- cubic zinc telluride (ZnTe) (F-43m), hydrogen interstitial defect, defect charge +1, point group C3v: RPBE at r2SCAN's lattice H-Te bond distance at the defect in the 64-site cell with one k-point 1.697 Å